We ran r²SCAN on cubic ZrN (zirconium nitride) (Fm-3m) (in hydrostatic tension) and found that its length of the most stretched Zr–N bond at 0% mean linear strain is 2.293 Å, its length of the most stretched Zr–N bond at 0.8% mean linear strain is 2.311 Å, its length of the most stretched Zr–N bond at 2% mean linear strain is 2.339 Å, its length of the most stretched Zr–N bond at 4% mean linear strain is 2.385 Å and its length of the most stretched Zr–N bond at 6% mean linear strain is 2.431 Å. When an O atom (bonded to 3 Zn; to 4 Zn without the defect; 2.73 Å from the defect) at interstitial H (charge -1; as H on metal; nearest metals Zn at 1.7 Å, In at 2.0 Å, Zn at 2.7 Å, In at 2.8 Å and Zn at 2.9 Å) in In-Zn-O in the amorphous phase (In:Zn at. ratio 1:2) is calculated with HSE06 on r2SCAN geometries (remark: such values missed their lab check; a learned potential made the glass; usually not the lowest form at this charge; includes a lasting rearrangement of the glass), the C_Q (e²qQ/h) of ¹⁷O is 5.11 MHz. We ran r²SCAN on an O atom (bonded to 1 Ga and 3 Zn; 3.30 Å from the defect) at an O vacancy (charge 0; the missing O was bonded to 1 Ga and 2 Zn; nearest metals Ga at 1.5 Å, Zn at 1.8 Å, Zn at 2.1 Å, Ga at 2.8 Å and Ga at 3.3 Å) in Ga-Zn-O in the amorphous phase (Ga:Zn at. ratio 1:1) (remark: such values missed their lab check; a learned potential made the glass; the sign means little, as η is near 1) and found that its C_Q (e²qQ/h) of ¹⁷O is -1.93 MHz and its ηQ is 0.94. When the reaction Al(N(CH3)2)2(CH3)* → Al(N(CH3)2)(CH3)* + N(CH3)2* on Al-terminated Al3Ti(110) precovered with 8.6 C per nm² (1.4 nm² cell) is calculated with RPBE//rev-vdW-DF2 (remark: the layer has a lower arrangement that the search missed; the surface itself rearranges; counts from the reactant's rearranged layer; may include a further rebuilding of the surface; any barrier to entering the layer is left out), the ETS − E(gas-phase reactant) is -2.15 eV. We ran r²SCAN on a Zn atom (bonded to 4 O; 2.41 Å from the defect) at interstitial H (charge -1; as a hydroxyl; nearest metals Zn at 2.4 Å, Zn at 2.5 Å, Zn at 2.6 Å, Zn at 2.7 Å and In at 2.8 Å) in In-Ga-Zn oxide (amorphous, 1:1:2 metal atomic ratio) (remark: such values missed their lab check; a learned potential made the glass; it may ionize in a larger cell; metals trap two of the electrons, and in HSE06 such forms are almost never as stable as charge +1) and found that its ⁶⁷Zn quadrupolar coupling constant C_Q is -30.8 MHz and its ηQ is 0.32. We ran harmonic transition-state theory on rev-vdW-DF2 on the reaction Si2Cl6* → 2 SiCl3* on Si-terminated NbSi2(10-12) precovered with 6.5 CH3 per nm² (1.53 nm² cell) (remark: this method missed its lab check on clean surfaces' barriers; the surface itself rearranges; the layer rearranges into a higher form than its reference, and a lower one may exist; may include a further rebuilding of the surface; any barrier to entering the layer is left out; may be too fast, as any rise to the separated fragments isn't counted; further bonds break past the saddle) and found that its log₁₀ of the reaction probability per gas-surface collision at 300 °C, without blocking by the layer is -16.1. We ran r²SCAN on Ta diffusion along the coincidence interface of Mo(110) with β-Si3N4(0001) (matched at 15:2 surface cells, rotated by 19.5°, Si3N4 strained by 3.6% and 1.5%) (remark: this method missed its lab check; an idealized interface) and found that its E(substitutional Ta) − E(most stable Ta state there) is 0.00 eV, its ΔE(Ta_Mo–V_Mo) vs. the lowest-energy Ta configuration there is 0.82 eV and its energy of the Ta interstitial/interstitialcy relative to the lowest-energy Ta configuration there is 0.87 eV. We ran HSE06 on near-interface Sn_In plus F in an a-HfO2/a-In2O3 stack (3.0 Å into the amorphous In2O3 from interface 1) (remark: one site in one model; not checked against measurements) and found that its energy required to remove the F atom to a free neutral atom at fixed defect charge +1 is 2.15 eV and its E_bind of F (isolated-atom reference, positive = stable against loss of the atom), EF at the amorphous In2O3 CBM is 3.31 eV. We ran ωB97M-V//ωB97X-D3(BJ) on the gas-phase dissociative electron attachment e⁻ + ZrH(iPr)3 → ZrH(iPr)2 + iPr⁻ (remark: not checked against measurements) and found that its thermochemical threshold at 0 K is 3.04 eV. When an unsupported (110) film with a thickness of 1.49 nm, made of cubic AuAl2 (purple plague) (Fm-3m) (7 atomic layers) is calculated with PBEsol on rescaled r2SCAN geometries, the density of states at the Fermi level is 0.354 states/(eV atom). When the point defect Ta_i in alpha-alumina (R-3c) (in its lowest form at each charge) is calculated with DD-r2SCAN (remark: the same atoms are lower as another defect; a doubtful state; the supercell may bias an open shell's anisotropy; not checked against measurements), the minimum principal component of the elastic dipole tensor, charge state +4, Fermi level at the valence band maximum (positive for expansion) is 27.5 eV, the middle principal elastic dipole moment at charge +4, Fermi level at VBM (sign convention: positive expands the crystal) is 27.5 eV and the most positive principal value of the elastic dipole tensor for charge state +4, Fermi level pinned at the VBM (positive for an expansive defect) is 70.1 eV. We ran HSE06 on the Ga_In–Ga_In complex in bixbyite indium oxide (in its lowest form at each charge) (remark: the pair may not be bound; not checked against measurements) and found that its lowest eigenvalue of the elastic dipole tensor in charge state 0 (positive for lattice expansion) is -18.9 eV, its second-largest principal component of the elastic dipole tensor for charge state 0 (positive if the defect expands the lattice) is -18.2 eV and its largest principal value of the elastic dipole tensor in charge state 0 (positive for lattice expansion) is -14.7 eV.